Computed values

At the r²SCAN with half a core hole level, an O atom (of a hydroxyl; neighbours Ga at 1.88 Å (which has 4 O), Zn at 2.06 Å (5 O); H at 0.992 Å; 0.99 Å from the defect) at interstitial H (charge +1; as a hydroxyl; nearest metals Zn at 2.3 Å, Ga at 2.4 Å, Zn at 2.8 Å, In at 3.0 Å and Ga at 3.1 Å) in InGaZnO4 (amorphous) (broadening of 1 eV, energy axis shifted so the ZnO peak matches experiment) (remark: not checked against measurements; a learned potential made the glass; the structure isn't a minimum in HSE06; includes a lasting rearrangement of the glass) shows a σ_peak (O K-edge absorption, 1st of 3 peaks) of 0.88 Mb, an O K-edge XAS intensity at the top of peak 2 of 3 (as a cross section) of 1.05 Mb and an O K-edge absorption cross section at the 3rd of 3 peaks of 1.47 Mb.

At the LAK with a full core hole on r²SCAN geometries level, an O atom (neighbours Ga at 1.89 Å (which has 4 O), Zn at 2.04 Å (4 O), In at 2.13 Å (6 O), In at 2.44 Å (6 O)) in amorphous In-Ga-Zn oxide (In:Ga:Zn = 5:1:6) (defect-free, quenched sample 1, 1 eV broadening, energy scale calibrated to ZnO's measured peak) (remark: not checked against measurements; a learned potential made the glass) shows a σ_peak (O K-edge absorption, 1st of 3 peaks) of 1.01 Mb, an O K-edge XAS intensity at the top of peak 2 of 3 (as a cross section) of 0.90 Mb and an O K-edge absorption cross section at the 3rd of 3 peaks of 0.37 Mb.

According to r²SCAN with half a core hole, an O atom (neighbours Ga at 1.90 Å (which has 4 O), Zn at 1.94 Å (4 O), Zn at 1.98 Å (3 O), Zn at 2.06 Å (4 O); 3.45 Å from the defect) at an O vacancy (charge 0; the missing O was bonded to 4 Zn; nearest metals Zn at 1.5 Å, Zn at 1.8 Å, Zn at 1.9 Å, Zn at 2.8 Å and Zn at 3.3 Å) in amorphous oxide with a metal composition of In:Ga:Zn = 1:1:4 (broadening of 1 eV, energy axis shifted so the ZnO peak matches experiment) (remark: not checked against measurements; a learned potential made the glass) has a height of the only peak in the O K-edge absorption cross-section of 1.71 Mb.

At the r²SCAN with half a core hole level, an O atom (neighbours Ga at 1.87 Å (which has 4 O), In at 2.17 Å (5 O), In at 2.21 Å (6 O); 2.96 Å from the defect) at an O vacancy (charge 0; the missing O was bonded to 1 In, 1 Ga and 2 Zn; nearest metals Ga at 1.7 Å, Zn at 1.8 Å, Zn at 1.9 Å, In at 2.6 Å and Ga at 3.3 Å) in amorphous oxide with a metal composition of In:Ga:Zn = 3:1:2 (broadening of 1 eV, energy axis shifted so the ZnO peak matches experiment) (remark: not checked against measurements; a learned potential made the glass) shows a σ_peak (O K-edge absorption, 1st of 3 peaks) of 0.95 Mb, an O K-edge XAS intensity at the top of peak 2 of 3 (as a cross section) of 1.04 Mb and an O K-edge absorption cross section at the 3rd of 3 peaks of 0.43 Mb.

At the r²SCAN with a full core hole level, an O atom (of a hydroxyl; neighbours In at 2.16 Å (which has 6 O), In at 2.31 Å (6 O); H at 0.969 Å; 0.97 Å from the defect) at interstitial H (charge +1; as a hydroxyl; nearest metals In at 2.6 Å, In at 2.7 Å, Zn at 2.7 Å, Zn at 2.8 Å and Zn at 3.0 Å) in amorphous oxide with a metal composition of In:Ga:Zn = 2:1:2 (broadening of 1 eV, energy axis shifted so the ZnO peak matches experiment) (remark: not checked against measurements; a learned potential made the glass) shows a σ_peak (O K-edge absorption, 1st of 3 peaks) of 1.48 Mb, an O K-edge XAS intensity at the top of peak 2 of 3 (as a cross section) of 0.79 Mb and an O K-edge absorption cross section at the 3rd of 3 peaks of 0.63 Mb.

At the r²SCAN with half a core hole level, an O atom (neighbours Ga at 1.87 Å (which has 4 O), Zn at 1.99 Å (4 O), In at 2.14 Å (6 O), In at 2.54 Å (6 O)) in amorphous oxide with a metal composition of In:Ga:Zn = 3:1:1 (quenched sample no. 3, free of defects, convolved with a 1 eV broadening function, energies calibrated on the observed peak of ZnO) (remark: not checked against measurements; a learned potential made the glass) shows a σ_peak (O K-edge absorption, 1st of 4 peaks) of 1.05 Mb, an O K-edge XAS intensity at the top of peak 2 of 4 (as a cross section) of 0.95 Mb, an O K-edge absorption cross section at the 3rd of 4 peaks of 1.06 Mb and an O K-edge XAS peak cross-section (peak 4 of 4) of 0.62 Mb.

According to r²SCAN with a full core hole, an O atom (neighbours Ga at 1.82 Å (which has 4 O), Ga at 1.83 Å (4 O), Ga at 1.85 Å (4 O)) in amorphous Ga2O3 (defect-free, quenched sample 3, 1 eV broadening, energy scale calibrated to ZnO's measured peak) (remark: not checked against measurements; a learned potential made the glass) has a height of the only peak in the O K-edge absorption cross-section of 1.44 Mb.

According to r²SCAN with a full core hole, an O atom (neighbours Zn at 1.88 Å (which has 4 O), Zn at 1.89 Å (4 O), In at 2.09 Å (6 O)) in amorphous oxide with a metal composition of In:Ga:Zn = 2:1:1 (quenched sample no. 3, free of defects, convolved with a 1 eV broadening function, energies calibrated on the observed peak of ZnO) (remark: not checked against measurements; a learned potential made the glass) has a σ_peak (O K-edge absorption, 1st of 2 peaks) of 0.86 Mb and an O K-edge XAS intensity at the top of peak 2 of 2 (as a cross section) of 1.01 Mb.

According to r²SCAN with a full core hole, an O atom (neighbours Ga at 1.80 Å (which has 4 O), In at 2.05 Å (6 O), In at 2.26 Å (5 O)) in amorphous oxide with a metal composition of In:Ga:Zn = 1:2:1 (quenched sample no. 4, free of defects, convolved with a 1 eV broadening function, energies calibrated on the observed peak of ZnO) (remark: not checked against measurements; a learned potential made the glass) has a σ_peak (O K-edge absorption, 1st of 2 peaks) of 0.88 Mb and an O K-edge XAS intensity at the top of peak 2 of 2 (as a cross section) of 1.04 Mb.

According to LAK with a full core hole on r²SCAN geometries, an O atom (neighbours Zn at 1.99 Å (which has 4 O), Zn at 1.99 Å (4 O), Ga at 2.05 Å (5 O), In at 2.10 Å (5 O)) in amorphous In-Ga-Zn oxide (In:Ga:Zn = 5:1:3) (defect-free, quenched sample 3, 1 eV broadening, energy scale calibrated to ZnO's measured peak) (remark: not checked against measurements; a learned potential made the glass) has a σ_peak (O K-edge absorption, 1st of 3 peaks) of 0.95 Mb, an O K-edge XAS intensity at the top of peak 2 of 3 (as a cross section) of 0.93 Mb and an O K-edge absorption cross section at the 3rd of 3 peaks of 0.45 Mb.

At the LAK with a full core hole on r²SCAN geometries level, an O atom (neighbours In at 2.04 Å (which has 5 O), In at 2.05 Å (5 O), In at 2.14 Å (5 O)) in In2O3 (amorphous) (quenched sample no. 2, free of defects, convolved with a 1 eV broadening function, energies calibrated on the observed peak of ZnO) (remark: not checked against measurements; a learned potential made the glass) shows a σ_peak (O K-edge absorption, 1st of 3 peaks) of 1.01 Mb, an O K-edge XAS intensity at the top of peak 2 of 3 (as a cross section) of 0.77 Mb and an O K-edge absorption cross section at the 3rd of 3 peaks of 0.54 Mb.

At the LAK with a full core hole on r²SCAN geometries level, an O atom (neighbours Zn at 1.93 Å (which has 4 O), Zn at 1.96 Å (5 O), In at 2.12 Å (5 O), Zn at 2.32 Å (5 O)) in amorphous In-Ga-Zn oxide (In:Ga:Zn = 4:2:3) (defect-free, quenched sample 4, 1 eV broadening, energy scale calibrated to ZnO's measured peak) (remark: not checked against measurements; a learned potential made the glass) shows a σ_peak (O K-edge absorption, 1st of 4 peaks) of 0.81 Mb, an O K-edge XAS intensity at the top of peak 2 of 4 (as a cross section) of 0.98 Mb, an O K-edge absorption cross section at the 3rd of 4 peaks of 0.69 Mb and an O K-edge XAS peak cross-section (peak 4 of 4) of 0.56 Mb.

According to r²SCAN with half a core hole, an O atom (neighbours In at 2.01 Å (which has 5 O), In at 2.12 Å (5 O), In at 2.12 Å (6 O)) in amorphous ternary oxide containing indium and zinc in a mole ratio of 1 to 1 (quenched sample no. 4, free of defects, convolved with a 1 eV broadening function, energies calibrated on the observed peak of ZnO) (remark: not checked against measurements; a learned potential made the glass) has a σ_peak (O K-edge absorption, 1st of 3 peaks) of 1.17 Mb, an O K-edge XAS intensity at the top of peak 2 of 3 (as a cross section) of 0.76 Mb and an O K-edge absorption cross section at the 3rd of 3 peaks of 0.67 Mb.

According to r²SCAN with a full core hole, an O atom (neighbours Ga at 1.86 Å (which has 4 O), Zn at 2.03 Å (4 O), Zn at 2.07 Å (4 O), In at 2.30 Å (4 O); 2.62 Å from the defect) at an O vacancy (charge 0; the missing O was bonded to 1 In, 1 Ga and 2 Zn; nearest metals Ga at 1.6 Å, In at 1.7 Å, Zn at 2.4 Å, Zn at 2.5 Å and Zn at 3.5 Å) in amorphous oxide with a metal composition of In:Ga:Zn = 4:1:1 (broadening of 1 eV, energy axis shifted so the ZnO peak matches experiment) (remark: not checked against measurements; a learned potential made the glass) has a σ_peak (O K-edge absorption, 1st of 2 peaks) of 1.17 Mb and an O K-edge XAS intensity at the top of peak 2 of 2 (as a cross section) of 1.01 Mb.

At the LAK with a full core hole on r²SCAN geometries level, an O atom (neighbours Ga at 1.88 Å (which has 5 O), In at 2.10 Å (5 O), In at 2.18 Å (6 O)) in amorphous oxide with a metal composition of In:Ga:Zn = 1:3:2 (quenched sample no. 3, free of defects, convolved with a 1 eV broadening function, energies calibrated on the observed peak of ZnO) (remark: not checked against measurements; a learned potential made the glass) shows a σ_peak (O K-edge absorption, 1st of 4 peaks) of 0.87 Mb, an O K-edge XAS intensity at the top of peak 2 of 4 (as a cross section) of 0.70 Mb, an O K-edge absorption cross section at the 3rd of 4 peaks of 0.80 Mb and an O K-edge XAS peak cross-section (peak 4 of 4) of 0.29 Mb.

At the LAK with a full core hole on r²SCAN geometries level, an O atom (neighbours In at 2.04 Å (which has 5 O), In at 2.08 Å (6 O), In at 2.09 Å (5 O)) in amorphous oxide with a metal composition of In:Ga:Zn = 10:1:1 (quenched sample no. 4, free of defects, convolved with a 1 eV broadening function, energies calibrated on the observed peak of ZnO) (remark: not checked against measurements; a learned potential made the glass) shows a σ_peak (O K-edge absorption, 1st of 4 peaks) of 0.87 Mb, an O K-edge XAS intensity at the top of peak 2 of 4 (as a cross section) of 0.68 Mb, an O K-edge absorption cross section at the 3rd of 4 peaks of 0.65 Mb and an O K-edge XAS peak cross-section (peak 4 of 4) of 0.43 Mb.

At the LAK with a full core hole on r²SCAN geometries level, an O atom (neighbours Ga at 1.89 Å (which has 4 O), In at 2.29 Å (5 O), In at 2.34 Å (5 O), In at 2.36 Å (6 O)) in amorphous ternary oxide containing indium and gallium in a mole ratio of 3 to 1 (quenched sample no. 2, free of defects, convolved with a 1 eV broadening function, energies calibrated on the observed peak of ZnO) (remark: not checked against measurements; a learned potential made the glass) shows a σ_peak (O K-edge absorption, 1st of 3 peaks) of 1.14 Mb, an O K-edge XAS intensity at the top of peak 2 of 3 (as a cross section) of 0.76 Mb and an O K-edge absorption cross section at the 3rd of 3 peaks of 0.65 Mb.